Ba3Gd2P4S16 (No. 60)
functional: HSE06+D3
energy of formation: -1.39 eV per atom

chromium gallium carbide (No. 194)
functional: AM05
net moment: 0.00 μB per atom

cadmium tin phosphide chalcopyrite
functional: LDA
static permittivity: 15.9
observed: static permittivity = 11.8 (chalcopyrite)

powellite (calcium molybdate)
functional: RPBE
elastic constant C33: 89.2 GPa
elastic constant C44: 24.4 GPa
elastic constant C66: 28.6 GPa
observed: C33 = 126 GPa (single crystal, 293 K), C44 = 36.9 GPa (single crystal, 293 K), C66 = 45.1 GPa (single crystal)